DFT results

Calculations on nickel germanate (Ni2GeO4) (Fd-3m) (under biaxial strain of +2% in the (001) plane) with PBEsol+SOC yield a net magnetic moment of 0.57 μB per atom.
Calculations on beta-tungsten monoboride with PBEsol yield a lowest optical phonon at the zone centre (negative if imaginary) of 154.2 cm⁻¹.
With PBEsol, we obtain for Nb2 P3 (P-6m2) an elastic constant C33 of 432.0 GPa, an elastic constant C44 of 102.3 GPa, a Drude plasma energy (mean over directions) of 3.064 eV, a Drude plasma energy (in the basal plane) of 3.015 eV, a Drude plasma energy (along c) of 3.160 eV and a resistivity times mean free path, ρλ (mean over directions) of 22.23 10⁻¹⁶ Ω m².
With rVV10, we obtain for magnesium gallium selenide (MgGa2Se4) (R-3m) (fixed MgAl2Se4 cell) a lowest optical phonon at the zone centre (negative if imaginary) of 33.93 cm⁻¹.
Calculations on Sr2Ag2PAs (P-6m2) (at 2 GPa) with PBEsol (remark: doubtful: the gap is so narrow that the bands may be crossed or inverted) yield a computed smallest direct gap of 0.038 eV.
With r2SCAN+D3(BJ), we obtain for Ge2AsPSe2 (P-1) a volume of 24.2 Å³ per atom.
Calculations on C1 N1 Na1 O1 (R3m) with r2SCAN+rVV10 yield a hole mass (harmonic mean over directions) of 2.204 m_e.
With B1WC, we obtain for Al3 As3 Ga1 Sb1 (P3m1) (under biaxial strain of -2.4% in the (0001) plane) a computed smallest direct gap of 1.077 eV, an energy relative to the unstrained cell of 14.68 meV/atom and a mean in-plane stress, positive in tension of -4.101 GPa.